Simulation summary

At the an NMR calculation (GIPAW in r²SCAN-L) level, KLiO21Si10 (P2/c, #13) (element: Si) shows a largest ²⁹Si shielding span of 126 ppm.